Calculated properties

crystal	symmetry	system	theory	remark	result
Si$_{2}$CN$_{4}$	Aea2	$\mathrm{Cr_{Si}}$ defect	HSE06	this method missed its lab check on levels	zero-phonon energy for electron capture at a centre of charge 0 3.18 eV; Franck-Condon shift d$_{FC}$ for capture of an electron by a center of charge 0 1.20 eV; mean phonon energy of the q → q − 1 electron-capture transition with q = 0 104 meV; classical barrier for electron capture by multiphonon emission at a center of charge 0 0.81 eV; free-to-bound emission peak (radiative electron capture, initial q = 0) 1.98 eV; PL band width W(300 K) for electron capture by the 0 state 0.85 eV
Zn$_{3}$MgSe$_{4}$	P$\bar{4}$3m	$\mathrm{Ru_{i}}$ defect, ordered phase of the alloy	DD-RSH-CAM	a lower state may be missing; this method missed its lab check on levels	E$_{ZPL}$ (hole capture, initial charge 0) 2.20 eV; relaxation energy for hole capture in charge state 0 0.32 eV; mean phonon energy E$_{ph}$ for capture of a hole by the 0 charge state 28 meV; lower limit of the Huang-Rhys parameter for hole capture at q = 0 11.2; classical barrier for nonradiative hole capture in charge state 0 2.79 eV; emission peak energy for radiative hole capture in charge state 0 1.88 eV
alpha-TeO$_{2}$	P4$_{1}$2$_{1}$2	$\mathrm{K_{Te}}$ defect	r2SCAN with HSE06 band edges	-	zero-phonon energy for electron capture at a centre of charge +1 2.58 eV; Franck-Condon shift d$_{FC}$ for capture of an electron by a center of charge +1 1.10 eV; mean phonon energy of the q → q − 1 electron-capture transition with q = +1 44 meV; HR factor S, lower limit (e⁻ capture, charge state +1) 25.1; classical barrier for electron capture by multiphonon emission at a center of charge +1 0.50 eV; PL band width W(300 K) for electron capture by the +1 state 0.62 eV
AlGa$_{3}$P$_{4}$	P$\bar{4}$3m	$\mathrm{Au_{Ga}}$ defect, ordered phase of the alloy	r2SCAN with HSE06 band edges	-	E$_{ZPL}$ (hole capture, initial charge -2) 1.27 eV; relaxation energy for hole capture in charge state -2 0.17 eV; mean phonon energy E$_{ph}$ for capture of a hole by the -2 charge state 29 meV; lower limit of the Huang-Rhys parameter for hole capture at q = -2 5.9; classical barrier for nonradiative hole capture in charge state -2 1.75 eV; free-to-bound emission linewidth at room temperature (hole capture in charge state -2) 0.23 eV